When chlorine at the boron position (Cl_B) in dicobalt boride (space group I4/mcm, No. 140) (site fraction 1/8) is calculated with DFT-LDA, the density of states within about 0.4 eV of the Fermi level is 1.131 states/eV per atom, the spin polarisation near the Fermi level is -49.05 %, the net spin moment of the cell is 14.17 μB and the largest spin moment on one atom is 0.935 μB.

When Hf2MgCaP4 (space group P4/mmm, No. 123) is calculated with rev-vdW-DF2, the density of states within about 0.4 eV of the Fermi level is 0.274 states/eV per atom.

When scandium at the hafnium position (Sc_Hf) in AgHf2 (space group I4/mmm, No. 139) (dopant: Sc, 25%) is calculated with GGA-PBEsol, the density of states within about 0.4 eV of the Fermi level is 0.620 states/eV per atom.

When LaIr2 (space group Fd-3m) is calculated with GGA-PBE, the density of states within about 0.4 eV of the Fermi level is 0.720 states/eV per atom.